Computed values

We ran GGA-PBEsol on cubic Li-Gd-Ag compound Li3GdAg4 [No. 229] (remark: doubtful: the cell and its end members may not have kept one structure) and found that its alloy formation enthalpy from the Pm-3m parent compounds GdAg and LiAg is 124.2 meV/atom.